{"compound": "InGaZnO4 in the amorphous phase", "system": "O atom (bonded to 1 In and 2 Ga at 1.84 to 2.12 Å), defect-free quenched configuration #3", "method": "HSE06 on r2SCAN geometries", "remark": "such values missed their lab check; a learned potential made the glass", "¹⁷O QCC (C_Q) [MHz]": 5.69}
{"compound": "amorphous SiO2 surface with an OH density of 4.1 nm⁻²", "system": "HfI4 adsorbed on a full inhibitor layer of bis(dimethylamino)dimethylsilane (bound by SiMe2(NMe2)2 + H* → SiC4H12N* + C2H7N; 2.1 per nm²), less one molecule per cell,, surface cell area 1.45 nm², p = 10 Pa", "method": "transition-state theory on HSE06-D3(BJ)//r2SCAN+rVV10", "remark": "not checked against measurements; one patch of a glass that a learned potential made; the reference layer relaxed to a lower form; the slab has a lower form; with estimated vibrations", "log10 of the equilibrium site occupancy (fraction of sites) by the intact molecule at 250 °C, neglecting reactions": -3.2}
{"compound": "gas-phase reaction of PtCl2(CO)2 with SiH4 giving the oxidative-addition product PtH(SiH3)Cl2(CO)2", "method": "transition-state theory with Eckart tunneling on ωB97M-V//ωB97X-D3(BJ)", "remark": "this method missed its lab check on rates; may be far slower at low pressure", "log10 of the high-pressure-limit rate constant (cm³ molecule⁻¹ s⁻¹) at 100 °C": -23.8, "log10 of the high-pressure-limit rate constant (cm³ molecule⁻¹ s⁻¹) at 200 °C": -21.4, "log10 of the high-pressure-limit rate constant (cm³ molecule⁻¹ s⁻¹) at 300 °C": -19.8, "log10 of the high-pressure-limit rate constant (cm³ molecule⁻¹ s⁻¹) at 400 °C": -18.7}
{"compound": "gas-phase reaction Sn(NMe2)3(OiPr) → Sn(NMe2)2(OiPr) + NMe2", "method": "a collision-limit estimate on CCSD(T)//PBE0-D3(BJ)", "remark": "not checked against measurements", "common logarithm of an upper bound on the high-pressure-limit rate constant in s⁻¹ at 200 °C": -6.9, "common logarithm of an upper bound on the high-pressure-limit rate constant in s⁻¹ at 300 °C": -2.1, "common logarithm of an upper bound on the high-pressure-limit rate constant in s⁻¹ at 400 °C": 1.2}
{"compound": "tetragonal TiPbO3", "space_group": "P4mm", "system": "Al(Pb)", "method": "DFT-r2SCAN", "number of singly occupied orbitals in the +1 charge state": 0.0, "number of singly occupied orbitals in the 0 charge state": 1}
{"compound": "bare AlN (10-10) substrate", "system": "Cl atom (in AlCl2; bonded to Al) of reacted AlCl3 (split into AlCl2 (on Al and N) and Cl (on Al)), at a coverage of 1.08/nm²", "method": "PBEsol ΔSCF on r2SCAN+rVV10 geometries", "remark": "its lab check passed, but had no case like this; other products may be lower", "binding energy E_b of the chlorine 2p3/2 level with respect to the vacuum level of the surface without adsorbates (calibrated to one measured line) [eV]": 204.74}
{"compound": "gas-phase dissociative ionization e⁻ + Zn(acac) → Zn⁺ + acac + 2 e⁻", "system": "acac: acetylacetonato", "method": "r2SCAN-D4//ωB97X-D3(BJ)", "remark": "not checked against measurements", "thermochemical onset at 0 K [eV]": 11.29}
{"compound": "amorphous Si3N4 with 4.3 NH2 and 4.3 NH per nm²", "system": "reaction N-H* + Mo(MeCp)(CO)2(NO) → N-Mo(CO)2(NO)* + MeCpH (Mo(MeCp)(CO)2(NO) = dicarbonyl(methylcyclopentadienyl)(nitrosyl)molybdenum) at a full inhibitor layer of acetic acid (bound by AcOH + NH2* → C2H3O2* + NH3; 4.3 per nm²), 1.16 nm² cell, gas at 10 Pa", "method": "transition-state theory on optB88-vdW//r2SCAN+rVV10", "remark": "not checked against measurements; its edge-sharing tetrahedra may be unusually reactive; one patch of a glass that a learned potential made; the slab has a lower form; with estimated vibrations", "log10 of net reaction events per site per second at 150 °C, disregarding competing reactions": -21.5, "log10 of net reaction events per site per second at 250 °C, disregarding competing reactions": -17.8, "log10 of net reaction events per site per second at 350 °C, disregarding competing reactions": -15.3}
{"compound": "Mo(110) (clean surface)", "system": "reaction Mo(C6H6)2 → C12H11Mo* + H* (by C-H scission) at a full inhibitor layer of aniline (bound by aniline → C6H6N* + ½ H2; 2.6 per nm²), surface cell area 1.54 nm², p = 10 Pa", "method": "transition-state theory on optB88-vdW//r2SCAN+rVV10", "remark": "not checked against measurements; a structure isn't fully relaxed; an unconfirmed saddle; the inhibitors move aside, over an unknown barrier; with estimated vibrations", "decadic logarithm of the reaction probability per incident molecule at 250 °C": -13.0}
{"compound": "the gas-phase reaction WF6 + H2 → WHF5 + HF", "method": "transition-state theory on r2SCAN-D4//PBE0-D3(BJ)", "remark": "not checked against measurements", "common logarithm of the pseudo-unimolecular rate constant in s⁻¹ at 200 °C with the co-reactant at 100 Pa": -14.8, "common logarithm of the pseudo-unimolecular rate constant in s⁻¹ at 300 °C with the co-reactant at 100 Pa": -11.4, "common logarithm of the pseudo-unimolecular rate constant in s⁻¹ at 400 °C with the co-reactant at 100 Pa": -9.0}
{"compound": "NHNH adsorbed on the Rh(111) surface", "method": "rev-vdW-DF2", "adsorption zero-point energy difference, adsorbed minus free state [eV]": 0.05, "q_Bader(ads) [e]": -0.33, "ΔΦ upon adsorption (1 adsorbate per 1.01 nm²) [eV]": -0.77, "maximum harmonic vibrational wavenumber of the adsorbate [1/cm]": 3309}
{"compound": "Si–N bond cleavage in the silicon oxynitride cluster model Si(OSiH3)3-NHSiH3 by HF together with H3O⁺ in aqueous solution", "system": "associative reaction path, 1 M etchant as a preformed complex, 3 added explicit waters", "method": "r2SCAN-D4/SMD//B3LYP-D4", "remark": "this method missed its lab check", "free energy of the pre-reaction complex with respect to the isolated reactants at 25 °C [kJ mol⁻¹]": 25.2, "free energy of TS1 with respect to the isolated reactants at 25 °C (Si–F formation with 2 H transfers) [kJ mol⁻¹]": 40.0, "Gibbs free energy of the intermediate (adduct) relative to the separated reactants at 25 °C [kJ mol⁻¹]": -4.0, "Gibbs free energy of TS2 (Si–N bond cleavage) relative to the separated reactants at 25 °C [kJ mol⁻¹]": 10.4, "Gibbs free energy change from the separated reactants to the product complex at 25 °C [kJ mol⁻¹]": -36.6}